First-principles data

According to PBEsol, tetragonal SrCu4Sn2 (I4/mcm) has a density of states within about 0.4 eV of the Fermi level of 0.296 states/eV per atom. According to HSE06, hexagonal Ti3Fe3AsP2 (P-62m) has a density of states within about 0.4 eV of the Fermi level of 0.338 states/eV per atom. At the PBEsol level, monoclinic Mn2CoBi3S6 (C2/m) shows a density of states within about 0.4 eV of the Fermi level of 0.601 states/eV per atom, a spin polarisation near the Fermi level of -53.03 %, a shear modulus (Hill average) of 17.58 GPa, a Young's modulus (Hill average) of 49.37 GPa, a highest zone-centre vibration of the computed cell of 340.8 cm⁻¹ and a largest spin moment on one atom of 2.076 μB. At the HISS level, a neutral Zn vacancy (next to 3 Si) in Ca2Zn2SiGe (P-6m2) (24-atom cell) shows a density of states within about 0.4 eV of the Fermi level of 0.172 states/eV per atom. At the r2SCAN level, Hf_i^{0} in orthorhombic SrHf2N3 (Immm) (30-atom supercell) shows a density of states within about 0.4 eV of the Fermi level of 0.257 states/eV per atom. At the r2SCAN+rVV10 level, Ca2Co4Ga5Ge (Cm) (close pair) shows a density of states within about 0.4 eV of the Fermi level of 0.593 states/eV per atom and an interaction energy of the pair (negative for attraction) of -0.103 eV. According to rev-vdW-DF2, Sc3Sb2Te (P63/mmc) has a density of states within about 0.4 eV of the Fermi level of 0.434 states/eV per atom. At the PBEsol level, orthorhombic TiNb2Co4Ge4 (Imm2) shows a density of states within about 0.4 eV of the Fermi level of 0.697 states/eV per atom and an energy of mixing from Ti3Co4Ge4 and Nb3Co4Ge4 in the Immm structure of -6.791 meV/atom. According to vdW-DF-cx, Sb_Cu in hexagonal Cu3Sn (P6_3/mmc) (site fraction 1/18) has a density of states within about 0.4 eV of the Fermi level of 0.291 states/eV per atom. At the r2SCAN level, a neutral O vacancy (site 1 of 4) in LaTi2AlO6 (Pmc21) (40-atom cell) shows a density of states within about 0.4 eV of the Fermi level of 0.467 states/eV per atom. At the HSE06 level, Ge4C (R-3m) shows a density of states within about 0.4 eV of the Fermi level of 0.060 states/eV per atom. At the HSE12s level, tetragonal Mg2ZnGa9 (P4/mmm) shows a density of states within about 0.4 eV of the Fermi level of 0.322 states/eV per atom. At the r2SCAN+SOC level, Vac_Ti^{0} (next to 8 Al and 4 Ti) in orthorhombic Ti5TaAl6 (Cmmm) (36-atom supercell) shows a density of states within about 0.4 eV of the Fermi level of 0.731 states/eV per atom. At the r2SCAN level, Cl_B (6-fold site) in hexagonal Ru2B3 (P6_3/mmc) (site fraction 1/24) shows a density of states within about 0.4 eV of the Fermi level of 0.336 states/eV per atom. At the PBEsol level, tetragonal MnPd5As (P4/mmm) shows a density of states within about 0.4 eV of the Fermi level of 0.341 states/eV per atom, a spin polarisation near the Fermi level of 37.05 % and a largest spin moment on one atom of 4.018 μB. At the LDA level, Mo substituting for Ti (site 3 of 4) in Ti4Nb3VN8 (Cm) (1 in 12) shows a density of states within about 0.4 eV of the Fermi level of 0.463 states/eV per atom. According to r2SCAN, Si_Al in rhombohedral MgAu4Zn2Al (R-3m) (site fraction 1/4) has a density of states within about 0.4 eV of the Fermi level of 0.251 states/eV per atom. According to LDA, tetragonal titanium trialuminide (I4/mmm) has a density of states within about 0.4 eV of the Fermi level of 0.391 states/eV per atom. At the BLYP level, trigonal Mo2Ru3Co2 (P3m1) (remark: doubtful) shows a density of states within about 0.4 eV of the Fermi level of 1.075 states/eV per atom, a spin polarisation near the Fermi level of -3.34 % and a largest spin moment on one atom of 1.454 μB. According to HSEsol, orthorhombic Ti4Nb3Pd (Pmmm) has a density of states within about 0.4 eV of the Fermi level of 1.151 states/eV per atom. At the PBEsol level, a neutral Zn vacancy (next to 2 Ni and 8 Zn) in YNiZn11 (P-1) (26-atom cell) shows a density of states within about 0.4 eV of the Fermi level of 0.398 states/eV per atom. According to WC, As_i^{0} in rhombohedral Ga6AlAsSb6 (R3m) (42-atom supercell) has a density of states within about 0.4 eV of the Fermi level of 0.134 states/eV per atom. At the HSE12s level, trigonal ScAgGa (P31m) shows a density of states within about 0.4 eV of the Fermi level of 0.344 states/eV per atom. At the optPBE-vdW level, tetragonal Ba3Ti2O6 (I4/mmm) shows a density of states within about 0.4 eV of the Fermi level of 0.455 states/eV per atom.